Simulation summary

glassy WO₃, one H2 molecule | PBE0-D3(BJ) on r²SCAN+rVV10 geometries (remark: not checked against measurements; a learned potential made the glass; its cells are open ones, with large voids; in some cells a lower path may be missing, or a structure isn't fully relaxed, or the top is approximate, as no saddle converged) | median diffusion barrier over 3 cells (highest point on the lowest-barrier path through the glass, relative to the lowest-energy site): 0.07 eV